Calculated properties

Crystal; System; Functional; Spin polarization P close to the Fermi level [%]; Highest spin moment of any atom [μ_B]
Ru2PtGa3; (010) film, about 13 Å thick ({110} on the underlying cubic axes), with Fe for the outermost Ru; DFT (r2SCAN); -15.09; 2.714